the aqueous cleavage of the Si-Si bond of SiH(OH)-Si on an edge of a ten-atom cage cut from silicon and capped with H, as on a (100) face (a cluster model of silicon) by water, 3 further explicit waters, in pure water, direct path with no adduct | ωB97M-V/C-PCM//B3LYP-D4 (remark: this method missed its lab check) | Gibbs free energy of the reactant complex relative to the separated reactants at 25 °C: 15.9 kJ mol⁻¹ | Gibbs energy of the first transition state relative to the separated reactants (Si-O forms, Si-Si breaks and 2 H transfers, 25 °C): 86.2 kJ/mol | Gibbs free energy of the intermediate (bond cleaved, new group on the central atom) relative to the separated reactants at 25 °C: 80.0 kJ mol⁻¹ | ΔG(TS2, 2 H transfers) vs. separated reactants at 25 °C: 86.3 kJ mol⁻¹ | ΔG_PC relative to isolated reactants (T = 25 °C): -59.6 kJ mol⁻¹
the aqueous cleavage of the Si-O bond of Si(OH)3-OSi(OH)3 (a cluster model of SiO2) by water (helped by NH3), 3 further explicit waters, etchant at 1 mol/L, associative path | LC-ωPBE-D3(BJ)/SMD//B3LYP-D4 (remark: this method missed its lab check) | Gibbs free energy of the reactant complex relative to the separated reactants at 25 °C: -1.2 kJ mol⁻¹ | G_rel of the Si–O bond-forming, H-transfer transition state TS1 (25 °C, zero at separated reactants): 48.2 kJ mol⁻¹ | Gibbs free energy of the intermediate (adduct) relative to the separated reactants at 25 °C: 36.1 kJ mol⁻¹ | Gibbs energy at 25 °C of the second transition state, where the silicon–oxygen bond breaks, referenced to infinitely separated reactants: 55.6 kJ mol⁻¹ | ΔG_PC relative to isolated reactants (T = 25 °C): 17.0 kJ mol⁻¹
Si–N bond cleavage in Si(NH2)3-NH2 (a silicon nitride cluster model) by HF2⁻ with NH4⁺ in aqueous solution, associative mechanism, 3 additional explicit waters, preformed etchant complex at 1 mol/L | r²SCAN-D4/SMD//B3LYP-D4 (remark: this method missed its lab check) | Gibbs free energy of the reactant complex relative to the separated reactants at 25 °C: -2.5 kJ mol⁻¹ | free energy of the Si–F bond-forming transition state TS1 relative to the isolated reactants at 25 °C: 17.4 kJ mol⁻¹ | Gibbs free energy at 25 °C of adduct intermediate Int1 referenced to the infinitely separated reactants: -37.1 kJ mol⁻¹ | TS2 free energy referenced to the free reactants (H-transfer step, T = 25 °C): -33.2 kJ mol⁻¹ | relative free energy at 25 °C of the adduct formed as the second intermediate, with the sum of the isolated reactants set to zero: -43.2 kJ mol⁻¹ | ΔG‡ for Si-N bond cleavage via TS3 measured from the separated reactants at 25 °C: -18.0 kJ mol⁻¹
the aqueous cleavage of the Si-Si bond of SiH-Si at a corner of a ten-atom cage cut from silicon and capped with H, as on a (111) face (a cluster model of silicon) by OH⁻, 3 further explicit waters, etchant at 1 mol/L, direct path with no adduct | LC-ωPBE-D3(BJ)/SMD//B3LYP-D4 (remark: this method missed its lab check) | Gibbs free energy of the reactant complex relative to the separated reactants at 25 °C: 30.2 kJ mol⁻¹ | ΔG‡ relative to separated reactants at 25 °C (TS1: Si–O forming, Si–Si breaking, H transfer): 77.1 kJ mol⁻¹ | Gibbs free energy of the intermediate (bond cleaved, new group on the central atom) relative to the separated reactants at 25 °C: 47.8 kJ mol⁻¹ | TS2 free energy referenced to the free reactants (H-transfer step, T = 25 °C): 76.2 kJ mol⁻¹ | ΔG_PC relative to isolated reactants (T = 25 °C): -32.6 kJ mol⁻¹
aqueous cleavage of the Si-C bond of Si(OH)3-C≡CH (a cluster model of a low-k film, as made or after a plasma) by HF, 3 added explicit waters, c(etchant) = 1 mol/L, along the associative path | DLPNO-CCSD(T)/CBS//B3LYP-D4 plus ωB97M-V/SMD solvation (remark: this method missed its lab check) | Gibbs free energy of the reactant complex relative to the separated reactants at 25 °C: 20.7 kJ mol⁻¹ | free energy of TS1 with respect to the isolated reactants at 25 °C (Si–F formation with 2 H transfers): 65.5 kJ mol⁻¹ | Gibbs free energy of the intermediate (adduct) relative to the separated reactants at 25 °C: 40.4 kJ mol⁻¹ | G(TS2) − ΣG(isolated reactants) for Si–C breaking with 2 H transfers at 25 °C: 91.7 kJ mol⁻¹ | ΔG_PC relative to isolated reactants (T = 25 °C): -69.5 kJ mol⁻¹
cleavage of the Si-O bond in the hydrogen silsesquioxane model cluster SiH2(OH)-OSiH3 by aqueous HF2⁻, 3 added explicit waters, c(etchant) = 1 mol/L, along the associative path | DLPNO-CCSD(T)/CBS//B3LYP-D4 plus ωB97M-V/SMD solvation (remark: this method missed its lab check) | Gibbs free energy of the reactant complex relative to the separated reactants at 25 °C: 23.4 kJ mol⁻¹ | free energy of the Si–F bond-forming transition state TS1 relative to the isolated reactants at 25 °C: 45.8 kJ mol⁻¹ | Gibbs free energy of the intermediate (adduct) relative to the separated reactants at 25 °C: 31.3 kJ mol⁻¹ | ΔG_PC relative to isolated reactants (T = 25 °C): 4.1 kJ mol⁻¹
aqueous-phase scission of the silicon–nitrogen bond in Si(NH2)3-N(CH3)SiH3 (a molecular model for SiCN) by the HF2⁻ ion, 3 added explicit waters, c(etchant) = 1 mol/L, along the associative path | ωB97M-V/SMD//B3LYP-D4 (remark: this method missed its lab check) | Gibbs free energy of the reactant complex relative to the separated reactants at 25 °C: 20.8 kJ mol⁻¹ | free energy of the Si–F bond-forming transition state TS1 relative to the isolated reactants at 25 °C: 37.7 kJ mol⁻¹ | Gibbs free energy at 25 °C of adduct intermediate Int1 referenced to the infinitely separated reactants: -19.2 kJ mol⁻¹ | relative free energy at 25 °C of the adduct formed as the second intermediate, with the sum of the isolated reactants set to zero: 43.3 kJ mol⁻¹ | Gibbs energy of the third reaction intermediate (adduct) minus the summed Gibbs energies of the individual reactants at 25 °C: -3.4 kJ mol⁻¹ | fourth transition-state free energy with respect to infinitely separated reactants (silicon–nitrogen bond cleavage, 25 °C): 13.9 kJ mol⁻¹
HBr-induced splitting of Al(OH)2(H2O)-SbH2 (AlSb model cluster) at its Al–Sb bond under aqueous conditions, 3 more waters included explicitly, 1 mol dm⁻³ etchant with its components already associated, metal first takes up the new ligand | PBE0-D3(BJ)/SMD//B3LYP-D4 (remark: this method missed its lab check; includes the metal's uptake of water; the metal may hold too few waters) | Gibbs free energy of the reactant complex relative to the separated reactants at 25 °C: -20.8 kJ mol⁻¹ | free energy of the Al–Br bond-forming transition state TS1 relative to the isolated reactants at 25 °C: -7.8 kJ mol⁻¹ | ΔG of the first intermediate (bond unbroken, new non-aqua ligand on the metal) vs. separated reactants at 25 °C: -18.0 kJ mol⁻¹ | Gibbs energy at 25 °C of the second transition state, where the aluminum–antimony bond breaks, referenced to infinitely separated reactants: 23.2 kJ mol⁻¹ | Gibbs energy of the second intermediate relative to the separated reactants (with the bond broken and a new group other than water on the metal, 25 °C): -1.9 kJ/mol | TS3 free energy referenced to the free reactants (H transfer, 25 °C): -3.1 kJ mol⁻¹
the aqueous oxidation of the Si-H bond of Si(SiH3)3-H (a cluster model of silicon) by H2O2 with HCl, 3 further explicit waters, etchant at 1 mol/L, its parts already together, one-step oxidation | PBE0-D3(BJ)/SMD//B3LYP-D4 (remark: this method missed its lab check) | Gibbs free energy of the reactant complex relative to the separated reactants at 25 °C: 30.3 kJ mol⁻¹ | Gibbs energy of the transition state relative to the separated reactants (Si-O forms, H-O forms, Si-H breaks, O-O breaks and H transfer, 25 °C): 117.2 kJ/mol | ΔG_PC relative to isolated reactants (T = 25 °C): -390.5 kJ mol⁻¹
HF-mediated Si–N bond breaking with H3O⁺ participation in the Si(NHSiH3)2F-NHSiH3 cluster model of SiN_x in aqueous media, associative mechanism, 3 additional explicit waters, preformed etchant complex at 1 mol/L | ωB97M-V/C-PCM//B3LYP-D4 (remark: this method missed its lab check) | Gibbs free energy of the reactant complex relative to the separated reactants at 25 °C: 17.8 kJ mol⁻¹ | free energy of the Si–F bond-forming transition state TS1 relative to the isolated reactants at 25 °C: 28.7 kJ mol⁻¹ | Gibbs free energy at 25 °C of adduct intermediate Int1 referenced to the infinitely separated reactants: -5.0 kJ mol⁻¹ | relative free energy at 25 °C of the adduct formed as the second intermediate, with the sum of the isolated reactants set to zero: -9.5 kJ mol⁻¹ | TS2 free energy referenced to the free reactants (H-transfer step, T = 25 °C): -10.7 kJ mol⁻¹ | Gibbs energy of the third reaction intermediate (adduct) minus the summed Gibbs energies of the individual reactants at 25 °C: -29.5 kJ mol⁻¹
the aqueous cleavage of the Si-Br bond of SiH2(SiH3)-Br (a cluster model of silicon after a halogen's etch) by HF, 3 further explicit waters, etchant at 1 mol/L, associative path | r²SCAN-D4/SMD//B3LYP-D4 (remark: this method missed its lab check) | Gibbs free energy of the reactant complex relative to the separated reactants at 25 °C: 30.4 kJ mol⁻¹ | Gibbs free energy of the intermediate (adduct) relative to the separated reactants at 25 °C: 1.4 kJ mol⁻¹ | ΔG_PC relative to isolated reactants (T = 25 °C): -20.7 kJ mol⁻¹
aqueous cleavage of the Al-O bond of [Al(OH)3-OSi(OH)3]⁻ (a cluster model of a silicate of Al) by acid hydrolysis with H3O⁺, 1 M etchant, +3 explicit H2O, hydrolytic cleavage | ωB97M-V/C-PCM//B3LYP-D4 (remark: this method missed its lab check; includes the metal's uptake of water; the metal may hold too few waters; forms with a further bridge, which can be much lower, were left out) | Gibbs free energy of the reactant complex relative to the separated reactants at 25 °C: -36.7 kJ mol⁻¹ | ΔG(separated reactants → TS) at 25 °C for Al–O rupture: 7.3 kJ mol⁻¹ | ΔG_PC relative to isolated reactants (T = 25 °C): -10.8 kJ mol⁻¹
aqueous-phase scission of the zirconium–oxygen bond in ZrF3-OZr(OH)3 (a molecular model for ZrO2) by the HF2⁻ ion, 3 additional explicit water molecules, 1 M etchant, pathway in which the metal first binds the incoming group | ωB97M-V/SMD//B3LYP-D4 (remark: this method missed its lab check; includes the metal's uptake of water; the metal may hold too few waters; forms with a further bridge, which can be much lower, were left out) | Gibbs free energy of the reactant complex relative to the separated reactants at 25 °C: -83.1 kJ mol⁻¹ | G_rel of the Zr–F bond-forming, H-transfer transition state TS1 (25 °C, zero at separated reactants): -65.4 kJ mol⁻¹ | ΔG of the first intermediate (bond unbroken, new non-aqua ligand on the metal) vs. separated reactants at 25 °C: -139.7 kJ mol⁻¹ | Gibbs free energy of TS2 (Zr–F bond formation with H transfer) relative to the separated reactants at 25 °C: -94.7 kJ mol⁻¹ | free energy of intermediate 2, with the bond unbroken and a new non-aqua ligand on the metal centre, relative to the isolated reactants at 25 °C: -170.9 kJ mol⁻¹ | Gibbs free energy change at 25 °C from the separated reactants to the third transition state (2 H transfers): -133.2 kJ mol⁻¹
aqueous Si(OH)3-CH2SiH3 + OH⁻ reaction (Si-C bond broken, SiC or SiCO cluster model), 3 added explicit waters, c(etchant) = 1 mol/L, along the associative path | PBE0-D3(BJ)/SMD//B3LYP-D4 (remark: this method missed its lab check) | Gibbs free energy of the reactant complex relative to the separated reactants at 25 °C: -9.8 kJ mol⁻¹ | free energy of the Si–O bond-forming transition state TS1 relative to the isolated reactants at 25 °C: 50.0 kJ mol⁻¹ | Gibbs free energy of the intermediate (adduct) relative to the separated reactants at 25 °C: 37.3 kJ mol⁻¹ | Gibbs free energy of TS2 (Si–C bond cleavage with H transfer) relative to the separated reactants at 25 °C: 93.4 kJ mol⁻¹ | ΔG_PC relative to isolated reactants (T = 25 °C): -85.9 kJ mol⁻¹
aqueous cleavage of the In-O bond of [In(OH)3-OSi(OH)3]⁻ (a cluster model of a silicate of In) by F⁻, 3 additional explicit water molecules, 1 M etchant, pathway in which the metal first binds the incoming group | ωB97M-V/SMD//B3LYP-D4 (remark: this method missed its lab check; continuum solvation is poor at so high a charge; includes the metal's uptake of water; the metal may hold too few waters; forms with a further bridge, which can be much lower, were left out) | Gibbs free energy of the reactant complex relative to the separated reactants at 25 °C: 14.6 kJ mol⁻¹ | free energy of the In–F bond-forming transition state TS1 relative to the isolated reactants at 25 °C: 27.6 kJ mol⁻¹ | ΔG of the first intermediate (bond unbroken, new non-aqua ligand on the metal) vs. separated reactants at 25 °C: 8.0 kJ mol⁻¹ | ΔG(TS2, 2 H transfers) vs. separated reactants at 25 °C: 41.1 kJ mol⁻¹ | free energy of intermediate 2, with the bond unbroken and a new non-aqua ligand on the metal centre, relative to the isolated reactants at 25 °C: 33.8 kJ mol⁻¹ | ΔG‡ for In-O bond cleavage via TS3 measured from the separated reactants at 25 °C: 39.0 kJ mol⁻¹
the aqueous cleavage of the Ga-P bond of GaCl2(H2O)-PH2 (a cluster model of GaP) by OH⁻, 3 further explicit waters, etchant at 1 mol/L, hydrolysis | ωB97M-V/SMD//B3LYP-D4 (remark: this method missed its lab check; includes the metal's uptake of water; the metal may hold too few waters) | Gibbs free energy of the reactant complex relative to the separated reactants at 25 °C: -64.4 kJ mol⁻¹ | activation free energy with respect to the isolated reactants at 25 °C (Ga–P scission with Ga–O formation and H transfer): 43.3 kJ mol⁻¹ | ΔG_PC relative to isolated reactants (T = 25 °C): -70.4 kJ mol⁻¹
aqueous ScF2(H2O)-OSc(OH)2(H2O) + F⁻ reaction (Sc–O cleavage, Sc2O3 cluster model), 3 additional explicit water molecules, 1 M etchant, pathway in which the metal first binds the incoming group | PBE0-D3(BJ)/SMD//B3LYP-D4 (remark: this method missed its lab check; includes the metal's uptake of water; the metal may hold too few waters; forms with a further bridge, which can be much lower, were left out) | Gibbs free energy of the reactant complex relative to the separated reactants at 25 °C: -41.7 kJ mol⁻¹ | free energy of the Sc–F bond-forming transition state TS1 relative to the isolated reactants at 25 °C: -15.9 kJ mol⁻¹ | ΔG(INT) relative to isolated reactants (bond unbroken, new metal-bound group other than H₂O, T = 25 °C): -77.2 kJ mol⁻¹ | Gibbs energy at 25 °C of the second transition state, where the scandium–oxygen bond breaks, referenced to infinitely separated reactants: -31.0 kJ mol⁻¹ | ΔG_PC relative to isolated reactants (T = 25 °C): -51.8 kJ mol⁻¹
cleavage of the Si-O bond in the hydrogen silsesquioxane model cluster SiH2(OSiH3)-OSiH3 by aqueous HF2⁻, 3 added explicit waters, c(etchant) = 1 mol/L, along the associative path | ωB97M-V/SMD//B3LYP-D4 (remark: this method missed its lab check) | Gibbs free energy of the reactant complex relative to the separated reactants at 25 °C: 35.6 kJ mol⁻¹ | free energy of the Si–F bond-forming transition state TS1 relative to the isolated reactants at 25 °C: 43.9 kJ mol⁻¹ | Gibbs free energy of the intermediate (adduct) relative to the separated reactants at 25 °C: 32.7 kJ mol⁻¹ | free energy of the second transition state (Si–O bond breaking and hydrogen transfer) with respect to the isolated reactants at 25 °C: 35.1 kJ mol⁻¹ | ΔG_PC relative to isolated reactants (T = 25 °C): 4.1 kJ mol⁻¹
aqueous Si-Ge oxidation by CH3CO3H (SiGe cluster model: Si(GeH3)(OH)2-GeH3), multistep oxidation in 1 M etchant with 3 extra explicit solvent waters | ωB97M-V/C-PCM//B3LYP-D4 (remark: this method missed its lab check) | Gibbs free energy of the reactant complex relative to the separated reactants at 25 °C: 18.3 kJ mol⁻¹ | free energy of TS1 with respect to the isolated reactants at 25 °C (Si–O formation with 2 H transfers): 85.2 kJ mol⁻¹ | Gibbs free energy of the intermediate (adduct) relative to the separated reactants at 25 °C: 77.0 kJ mol⁻¹ | ΔG(isolated reactants → TS2) at 25 °C (Ge-O forms while Si-Ge and O-O break in TS2): 84.3 kJ mol⁻¹ | ΔG_PC relative to isolated reactants (T = 25 °C): -450.6 kJ mol⁻¹
the aqueous cleavage of the Si-Br bond of SiH3-Br by OH⁻, 3 further explicit waters, etchant at 1 mol/L, direct path with no adduct | ωB97M-V/SMD//B3LYP-D4 (remark: this method missed its lab check) | Gibbs free energy of the reactant complex relative to the separated reactants at 25 °C: 29.8 kJ mol⁻¹ | ΔG_PC relative to isolated reactants (T = 25 °C): -109.5 kJ mol⁻¹
aqueous cleavage of the Si-O bond of SiF-O at a corner of the cage Si4O6, whose other corners bear H (a cluster model of SiO2) by water, in neat water with 3 additional explicit waters, associative route | PBE0-D3(BJ)/SMD//B3LYP-D4 (remark: this method missed its lab check) | Gibbs free energy of the reactant complex relative to the separated reactants at 25 °C: 24.6 kJ mol⁻¹ | free energy of the Si–O bond-forming transition state TS1 relative to the isolated reactants at 25 °C: 32.6 kJ mol⁻¹ | Gibbs free energy at 25 °C of adduct intermediate Int1 referenced to the infinitely separated reactants: 12.6 kJ mol⁻¹ | TS2 free energy referenced to the free reactants (H-transfer step, T = 25 °C): 20.1 kJ mol⁻¹ | relative free energy at 25 °C of the adduct formed as the second intermediate, with the sum of the isolated reactants set to zero: 18.3 kJ mol⁻¹ | ΔG_PC relative to isolated reactants (T = 25 °C): -72.2 kJ mol⁻¹
the aqueous cleavage of the Si-O bond of Si(OH)3-OSi(OH)F2 (a cluster model of SiO2) by HF2⁻, 3 further explicit waters, etchant at 1 mol/L, associative path | ωB97M-V/SMD//B3LYP-D4 (remark: this method missed its lab check) | Gibbs free energy of the reactant complex relative to the separated reactants at 25 °C: 0.6 kJ mol⁻¹ | free energy of the Si–F bond-forming transition state TS1 relative to the isolated reactants at 25 °C: 21.2 kJ mol⁻¹ | Gibbs free energy of the intermediate (adduct) relative to the separated reactants at 25 °C: 6.8 kJ mol⁻¹ | free energy of the second transition state (Si–O bond breaking and hydrogen transfer) with respect to the isolated reactants at 25 °C: 29.5 kJ mol⁻¹ | ΔG_PC relative to isolated reactants (T = 25 °C): -14.5 kJ mol⁻¹
P-O cleavage in PO(OH)2-OPO(OH)2 (cluster model of PSG, water as reactant and solvent), 3 additional explicit water molecules, pure water, direct pathway without an adduct | DLPNO-CCSD(T)/CBS//B3LYP-D4 plus ωB97M-V/SMD solvation (remark: this method missed its lab check) | Gibbs free energy of the reactant complex relative to the separated reactants at 25 °C: -33.7 kJ mol⁻¹ | Gibbs free energy of the transition state (P–O formation, P–O cleavage and 3 H transfers) relative to the separated reactants at 25 °C: 73.9 kJ mol⁻¹ | ΔG_PC relative to isolated reactants (T = 25 °C): -58.0 kJ mol⁻¹
HF-induced splitting of GeH(OH)2-SiH3 (SiGe model cluster) at its Ge–Si bond under aqueous conditions, 3 added explicit waters, c(etchant) = 1 mol/L, along the associative path | ωB97M-V/SMD//B3LYP-D4 (remark: this method missed its lab check) | Gibbs free energy of the reactant complex relative to the separated reactants at 25 °C: 17.4 kJ mol⁻¹ | Gibbs free energy at 25 °C of adduct intermediate Int1 referenced to the infinitely separated reactants: 57.4 kJ mol⁻¹ | Gibbs energy at 25 °C of the second transition state, where the germanium–silicon bond breaks, referenced to infinitely separated reactants: 157.0 kJ mol⁻¹ | Gibbs free energy of the second intermediate (bond cleaved, new group on the central atom) relative to the separated reactants at 25 °C: 151.2 kJ mol⁻¹ | ΔG_PC relative to isolated reactants (T = 25 °C): -18.9 kJ mol⁻¹
reaction of H3O⁺(aq) with the SiGe model cluster Ge(SiH3)(OH)2-SiH3 that hydrolyzes the Ge–Si bond, 3 more waters included explicitly, 1 mol dm⁻³ etchant, proceeds directly with no adduct | ωB97M-V/C-PCM//B3LYP-D4 (remark: this method missed its lab check; probably too high, as the hydronium must stay beside the bond) | Gibbs free energy of the reactant complex relative to the separated reactants at 25 °C: 19.2 kJ mol⁻¹ | Gibbs free energy of the transition state (Ge–O formation, Ge–Si cleavage, 3 H transfers) relative to the separated reactants at 25 °C: 207.1 kJ mol⁻¹ | ΔG_PC relative to isolated reactants (T = 25 °C): 5.4 kJ mol⁻¹
aqueous cleavage of the Si-Si bond of SiH2(OH)-SiH2CH3 (a cluster model of carbon-doped silicon) by HF, 3 added explicit waters, c(etchant) = 1 mol/L, along the associative path | LC-ωPBE-D3(BJ)/SMD//B3LYP-D4 (remark: this method missed its lab check) | Gibbs free energy of the reactant complex relative to the separated reactants at 25 °C: 20.4 kJ mol⁻¹ | Gibbs free energy of the intermediate (adduct) relative to the separated reactants at 25 °C: 60.8 kJ mol⁻¹ | G_TS2 − ΣG(isolated reactants) at 25 °C (cleavage of the Si–Si bond and transfer of H): 116.4 kJ mol⁻¹ | ΔG_PC relative to isolated reactants (T = 25 °C): -90.1 kJ mol⁻¹
attack of aqueous HO2⁻ on the Si model cluster Si(SiH3)2(OH)-SiH3 that splits the Si–Si bond while preserving the anion's O–O linkage, 3 added explicit waters, c(etchant) = 1 mol/L, along the associative path | PBE0-D3(BJ)/SMD//B3LYP-D4 (remark: this method missed its lab check) | Gibbs free energy of the reactant complex relative to the separated reactants at 25 °C: -19.3 kJ mol⁻¹ | free energy of the Si–O bond-forming transition state TS1 relative to the isolated reactants at 25 °C: 24.1 kJ mol⁻¹ | Gibbs free energy at 25 °C of adduct intermediate Int1 referenced to the infinitely separated reactants: 7.3 kJ mol⁻¹ | free energy of the second transition state (Si–Si bond breaking) with respect to the isolated reactants at 25 °C: 42.4 kJ mol⁻¹ | Gibbs free energy of the second intermediate (bond cleaved, new group on the central atom) relative to the separated reactants at 25 °C: 23.7 kJ mol⁻¹ | TS3 free energy referenced to the free reactants (H transfer, 25 °C): 23.1 kJ mol⁻¹
aqueous Ge(OH)3-H + HF reaction (Ge-H cleavage), 3 added explicit waters, c(etchant) = 1 mol/L, along the associative path | PBE0-D3(BJ)/SMD//B3LYP-D4 (remark: this method missed its lab check) | Gibbs free energy of the reactant complex relative to the separated reactants at 25 °C: 18.5 kJ mol⁻¹ | free energy of TS1 with respect to the isolated reactants at 25 °C (Ge–F formation with 2 H transfers): 44.0 kJ mol⁻¹ | Gibbs free energy of the intermediate (adduct) relative to the separated reactants at 25 °C: 40.7 kJ mol⁻¹ | free energy of the Ge–H cleavage/H-transfer transition state TS2 at 25 °C relative to the reactants at infinite separation: 115.9 kJ mol⁻¹ | ΔG_PC relative to isolated reactants (T = 25 °C): 5.2 kJ mol⁻¹
wet-etch step in which aqueous OH⁻ breaks the Si(OH)2-Si bond on a Si(100)-like edge of the H-capped Si10 cage, 3 added explicit waters, c(etchant) = 1 mol/L, along the associative path | ωB97M-V/C-PCM//B3LYP-D4 (remark: this method missed its lab check) | Gibbs free energy of the reactant complex relative to the separated reactants at 25 °C: -24.3 kJ mol⁻¹ | free energy of the Si–O bond-forming transition state TS1 relative to the isolated reactants at 25 °C: 29.6 kJ mol⁻¹ | Gibbs free energy at 25 °C of adduct intermediate Int1 referenced to the infinitely separated reactants: -4.2 kJ mol⁻¹ | Gibbs free energy of the second intermediate (bond cleaved, new group on the central atom) relative to the separated reactants at 25 °C: -49.2 kJ mol⁻¹ | TS3 free energy referenced to the free reactants (H transfer, 25 °C): -28.7 kJ mol⁻¹ | ΔG_PC relative to isolated reactants (T = 25 °C): -104.0 kJ mol⁻¹
reaction of H3O⁺(aq) with the SiBN model cluster Si(NH2)3-NHBH2 that hydrolyzes the Si–N bond, 3 added explicit waters, c(etchant) = 1 mol/L, along the associative path | ωB97M-V/SMD//B3LYP-D4 (remark: this method missed its lab check) | Gibbs free energy of the reactant complex relative to the separated reactants at 25 °C: -17.8 kJ mol⁻¹ | free energy of the Si–O bond-forming transition state TS1 relative to the isolated reactants at 25 °C: -1.2 kJ mol⁻¹ | Gibbs free energy at 25 °C of adduct intermediate Int1 referenced to the infinitely separated reactants: -27.1 kJ mol⁻¹ | ΔG(TS2, 3 H transfers) vs. separated reactants at 25 °C: -0.5 kJ mol⁻¹ | relative free energy at 25 °C of the adduct formed as the second intermediate, with the sum of the isolated reactants set to zero: -78.6 kJ mol⁻¹ | relative Gibbs energy of transition state 3 (Si-O formation and 2 H transfers, separated reactants = 0, 25 °C): -15.2 kJ mol⁻¹
aqueous cleavage of the Si-C bond of Si(OH)3-CH2OH (a cluster model of a low-k film, as made or after a plasma) by water, in neat water with 3 additional explicit waters, associative route | r²SCAN-D4/SMD//B3LYP-D4 (remark: this method missed its lab check) | Gibbs free energy of the reactant complex relative to the separated reactants at 25 °C: 5.0 kJ mol⁻¹ | Gibbs free energy of the intermediate (adduct) relative to the separated reactants at 25 °C: 70.2 kJ mol⁻¹ | Gibbs free energy of TS2 (Si–C bond cleavage with H transfer) relative to the separated reactants at 25 °C: 159.7 kJ mol⁻¹ | ΔG_PC relative to isolated reactants (T = 25 °C): -113.3 kJ mol⁻¹
aqueous reaction between the HF2⁻ anion and Ge(OH)3-Cl that breaks the Ge–Cl bond, 3 added explicit waters, c(etchant) = 1 mol/L, along the associative path | ωB97M-V/SMD//B3LYP-D4 (remark: this method missed its lab check) | Gibbs free energy of the reactant complex relative to the separated reactants at 25 °C: 4.7 kJ mol⁻¹ | G_rel of the Ge–F bond-forming, H-transfer transition state TS1 (25 °C, zero at separated reactants): 15.5 kJ mol⁻¹ | Gibbs free energy of the intermediate (adduct) relative to the separated reactants at 25 °C: -9.9 kJ mol⁻¹ | Gibbs energy at 25 °C of the second transition state, where the germanium–chlorine bond breaks, referenced to infinitely separated reactants: -0.1 kJ mol⁻¹ | ΔG_PC relative to isolated reactants (T = 25 °C): -24.4 kJ mol⁻¹